Simulation summary

Formula	Symmetry	Theory	Atomic volume [Å^3/atom]
NbCr2C2	R-3m	DFT-PBEsol	10